First-principles data

Hg2Cd2Se2TeS (Cmm2) | DFT-PBE | energy relative to the composition-weighted average of HgCdSeTe and HgCdSeS in their Pmm2 forms: 7.737 meV per atom
Cd4Hg4Se4Te3S (Imm2) | DFT-PBE | energy relative to the composition-weighted average of HgCdSeTe and HgCdSeS in their Pmm2 forms: 8.536 meV per atom